Simulation summary

Task: estimate the rev-vdW-DF2 result for Hf(NH2)I3(ads) on HfN(100) with Hf/N termination.
Answer: shortest bond from adsorbate Hf to surface N 2.13 Å, shortest bond from adsorbate Hf to surface Hf 3.14 Å, shortest bond from adsorbate I to surface Hf 2.98 Å, shortest bond from adsorbate N to surface Hf 2.27 Å, longest Hf-I bond length within the adsorbate 2.91 Å and Hf-N bond length within the adsorbate 2.19 Å

Q: What does DFT-PBEsol give for the band of the bend of OH bonded to two Zn (the higher in wavenumber of 2 such; one mode per cell) at the reacting site before the step O-H* + Si(OEt)4 → O-Si(OEt)3* + EtOH on amorphous InGaZnO4 with a surface OH density of 6.9 nm⁻² (in-plane cell area of 1.2 nm²) (remark: not checked against measurements; one small patch, and a learned potential made the glass; rough, from few k-points)?
A: The infrared intensity (per cell, summed over both in-plane directions) is 86 km/mol.